According to HSE06, BaAg<sub>2</sub>GeS<sub>3</sub>Se in P2<sub>1</sub>, #4 (-3% (100) biaxial strain) has an atomic volume of 24 Å³ per atom.
At the PET-OMat-S (machine-learned potential) level, La3LuBiSb3 in Amm2 shows a ΔH<sub>f</sub> of -1.1 eV per atom.
At the PBEsol+DMFT level, Mn2Ni3 in R-3m shows a largest screened d-shell local moment in the paramagnetic phase of 0.658 Bohr magnetons, a largest instantaneous d-shell magnetic moment of 2.162 Bohr magnetons and a quasiparticle mass enhancement 1/Z of 1.839.
According to MACE-MPA-0 (machine-learned potential), Sr<sub>2</sub>MgIn<sub>3</sub> in Cm, #8 has a lowest optical phonon frequency at Γ (imaginary shown as negative) of 56.42 cm⁻¹.
At the LDA level, Sr<sub>2</sub>LuInTe<sub>4</sub> in P2/m, #10 (under an applied pressure of 3 GPa) shows an optical reflectance for 589 nm light of 35.34 %, a RI at 589 nm of 3.728, an optical constant k at λ = 589 nm of 0.842, a RI at 193 nm of 1.011 and an optical constant k at λ = 193 nm of 2.061.
According to MACE-MPA-0 (machine-learned potential), Rb<sub>5</sub>CuAs<sub>2</sub> in R-3m, #166 has a lowest optical phonon frequency at Γ (imaginary shown as negative) of 33.67 cm⁻¹.
According to PET-OMat-S (machine-learned potential), MgNa<sub>2</sub>SiSe<sub>4</sub> in I-42m, #121 has an elastic stiffness c44 of 2.56 GPa and a VRH Poisson's ratio of 0.398.
At the EAM (force field) level, TaW<sub>4</sub>Mo<sub>5</sub> in P4/mmm, #123 shows an elastic stiffness c44 of 125.7 GPa, a VRH Poisson's ratio of 0.303, an isotropic aggregate V<sub>P</sub> of 5.574 km/s, a v<sub>t</sub> (polycrystal) of 2.961 km/s and a Debye temperature from elastic constants of 390.6 K.
At the OFR2 level, Rh (+2% biaxial strain in (110), no Poisson relaxation) shows an electronic density of states near the Fermi level (within about 0.2 eV) of 1.390 states/eV per atom, an average electron speed at the Fermi level of 5.791 10⁵ m/s, an energy relative to the unstrained structure of 21.76 meV/atom and an avg. in-plane stress (+ = tension) of 12.74 GPa.
At the HSE06+D3(BJ) level, C<sub>6</sub>H<sub>3</sub>Cl<sub>2</sub>NO<sub>2</sub> in P2<sub>1</sub>/m, #11 (under an applied pressure of 6 GPa) (remark: doubtful) shows a reciprocal of the direction-averaged inverse hole effective mass of 2.724 m₀.
According to EAM (force field), Ta<sub>3</sub>AgAu in Cm, #8 (remark: doubtful: it relaxed to a cell whose proportions differ from the given one's by over 8%) has a G<sub>H</sub> of 45.11 GPa, an aggregate Young's modulus Y (VRH) of 122.9 GPa, a maximum zone-centre vibrational frequency of the computational cell of 157.1 cm⁻¹, a total-energy difference E − E(ordered I4mm) of -1.218 meV/atom, a VRH Poisson's ratio of 0.362 and an isotropic aggregate V<sub>P</sub> of 3.675 km/s.
According to PBEsol, BaAg2PbSi in I4mm has an electronic density of states near the Fermi level (within about 0.2 eV) of 0.376 states/eV per atom.
According to SCAN+rVV10, GaBiS<sub>4</sub> in Cmmm, #65 has an atomic volume of 23 Å³ per atom.
According to OFR2, Ta3Mn2Pd in P4/mmm (remark: doubtful: it includes the strain energy of another functional's geometry) has a ΔH<sub>f</sub> of -0.2 eV per atom.
At the r2SCAN+rVV10 level, PbGeTe<sub>6</sub> in P4/mmm, #123 shows an electronic density of states near the Fermi level (within about 0.2 eV) of 0.377 states/eV per atom.
According to PBEsol, rocksaline MgMoN<sub>2</sub> (-1.5% (0001) biaxial strain) (remark: without LO-TO splitting) has an ω<sub>max</sub>(Γ) of 802 cm⁻¹.